CsF$_{6}$GeLi [P312], biaxially strained by +3% in the (0001) plane, cell otherwise fixed
functional: HISS
calculated E$_{g}$^dir: 9.592 eV
strain energy: 5.414 meV/atom
⟨σ$_{∥}$⟩ (tension positive): 1.587 GPa

Pb2CaMoO6 [C2/m]
functional: revTPSS
remark: doubtful: it includes the strain energy of another functional's geometry
ΔE$_{f}$: -1.89 eV/atom

Cr$_{2}$MgO$_{6}$Sn [R3]
functional: HSE
lowest ω$_{opt}$(Γ) (< 0 if imaginary): 207.0 cm⁻¹

MgHg2ZnSe4 [R3m]
functional: GGA-PBEsol
lowest ω$_{opt}$(Γ) (< 0 if imaginary): 19.80 cm⁻¹

cubic Ca$_{2}$Sn, [001] axis strained uniaxially by +2%
functional: BLYP+D3
cell volume per atom: 35.0 Å³/atom

In$_{2}$Se [P-3m1], -0.5% (11-20) biaxial strain
functional: optB86b-vdW
calculated bandgap: 0.00 eV

BaPdCuGa [R3m]
functional: SCAN+rVV10
density of electronic states g(E) within roughly 0.2 eV on either side of the Fermi level: 0.571 states/eV per atom
mean magnitude of the group velocity on the Fermi surface: 5.501 10⁵ m/s

PdAuCuIn [F222]
functional: GGA-PBEsol
calculated bandgap: 0.00 eV